| Crystal | Symmetry | Case | Theory | Remark | E_vac − E_VBM [eV] |
|---|---|---|---|---|---|
| ordered GaTe0.25S0.75 | Cm, #8 | sheet, 2-layer-thick film | r²SCAN+D3(BJ) | doubtful | 5.04 |